Computed values

Cd2 Pb2 S3 Se1 in R-3m, rhombohedral by LDA => frequency of the lowest Γ-point optical mode (negative values denote imaginary frequencies) 50.45 1/cm
CdGeO3 in R-3c by rSCAN (remark: doubtful: it includes the strain energy of another functional's geometry) => ΔH_f -1.6 eV atom⁻¹
Au3 Mg1 Mn2 in P4/mmm, tetragonal by r2SCAN (remark: not the ground state) => net spin moment 1.4 Bohr magnetons per atom
Lu6WS12 in R-3 by PBEsol => ΔH_f -1.6 eV atom⁻¹
alpha-ThSi2-type LaGe2 in I41/amd by PBEsol => ΔH_f -0.7 eV atom⁻¹
V2Mo2SSe7 in P3m1 by r2SCAN+SOC => theoretical VBM–CBM gap 0.0 eV
Ta2NbIn in P4/mmm, on the lattice of Zr2NbIn by PBEsol (remark: doubtful) => Fermi-surface average of v_F 3.369 10⁵ m/s, intraband plasma frequency ω_p (E ∥ c) 2.466 eV, ρλ product along [001] 34.08 10⁻¹⁶ Ω m²
Au3 Li1 Y4 in P4/mmm, tetragonal, -2.4% biaxial strain in the (001) plane by r2SCAN => frequency of the lowest Γ-point optical mode (negative values denote imaginary frequencies) 39.35 1/cm
Co3 Ni1 Si8 in Pm-3m, cubic, +4.5% biaxial strain in the (110) plane by WC => volume 13 Å^3/atom
Cu10 In1 Sn1 in C2/m, monoclinic, -2.4% biaxial strain in the (010) plane, other dimensions held by PET-MAD-S 1.6 (machine-learned potential) (remark: without LO-TO splitting) => ω_max(Γ) 258 1/cm
Ir1 La1 N1 Si1 in P4/nmm, tetragonal by LAK => theoretical VBM–CBM gap 0.0 eV
Be3 Te4 Zn1 in P-43m, cubic by r2SCAN => average κ_L at 300 K 24.24 W/(m K), average κ_L at 300 K (isotopically pure) 27.67 W/(m K)